Te2SeSO8 in Cm | r²SCAN | mean electron mass 0.58 electron masses
BeCd2Zn2Se5 in Imm2 | PBEsol | mean electron mass 0.10 electron masses